First-principles data

Task: estimate the r²SCAN result for interstitial Co in diamond-cubic Ge (Fd-3m) (charge +1, 2 unpaired electrons).
Answer: Co–Ge interatomic distance (4 closest Ge neighbours) 2.52 Å, k<sub>stretch</sub>(Co–Ge) for the 4 nearest Ge atoms 2.2 eV/Å², distance from Co to each of its 5th through 10th closest Ge neighbors 2.86 Å and k<sub>stretch</sub>(Co–Ge) for the 5th–10th nearest Ge 0.8 eV/Å²